Computed values

| crystal | symmetry | method | result |
|---|---|---|---|
| Cs2SrCdSb2 | Pmc21 | r2SCAN+rVV10 | G-modulus 15.2 GPa; E 37.4 GPa; Poisson ratio (ν) 0.23; ρ 5.30 g cm⁻³; bulk modulus 23.0 GPa; universal anisotropy factor AU 0.38 |
| RbLiHgTe2 | I-4m2, #119 | r2SCAN+rVV10 | volume per atom 31.5 Å³/atom |
| Sr3In2F12 | P4/mbm, #127 | r2SCAN shifted to the HSE06 gap | long-wavelength refractive index 1.52; electronic dielectric constant 2.31; n at 589 nm 1.53; static electronic birefringence 0.011; birefringence at 589 nm 0.011; Abbe number Vd 93 |
| Co2TiIn | Fm-3m, #225 | DFT-r2SCAN | occupation n_5p per In atom 2.8; centroid of the occupied In 5p PDOS (EF = 0) -3.44 eV |